r²SCAN run on triclinic BaAgP7 [P-1, No. 2] finished: net magnetic moment μ = 0.0 μ_B/atom